{"formula": "ordered In0.5Ga0.5P0.5As0.5", "sg": "Cm, #8", "xc": "GGA-PBE", "cell parameter a [angstrom]": 13.72, "cell length b [angstrom]": 4.125, "c-axis length [angstrom]": 7.165, "density [g/cm^3]": 4.830, "average nearest-neighbor distance [angstrom]": 2.469, "lattice parameter β (conventional cell) [deg]": 99.89}
{"formula": "N2 Ru1 Zr1", "sg": "R-3m, #166", "xc": "GGA-PBE", "cell parameter a [angstrom]": 3.311, "c-axis length [angstrom]": 13.44, "density [g/cm^3]": 8.601, "average nearest-neighbor distance [angstrom]": 2.196, "shortest interatomic distance [angstrom]": 2.175}
{"formula": "HfTa4C5", "sg": "R-3m", "xc": "r²SCAN", "cell parameter a [angstrom]": 3.179, "c-axis length [angstrom]": 38.89}
{"formula": "Mo2 Si6 W1", "sg": "C222, #21", "xc": "r²SCAN", "cell parameter a [angstrom]": 4.586, "cell length b [angstrom]": 7.940, "c-axis length [angstrom]": 6.589}